Calculated properties

| crystal | symmetry | method | θD from the mean sound velocity [K] |
|---|---|---|---|
| Mg₂HgZnTe₄ | P3m1 | DFT (PBEsol) | 169.4 |
| W₂Ru₅Cu | Amm2 | DFT (PBEsol) | 458.2 |